DFT results

- tetragonal ordered Cs1.5Rb0.5Te (space group No. 115), +1.5% equibiaxial strain in (001): LDA mean atomic volume 53.0 Å3/atom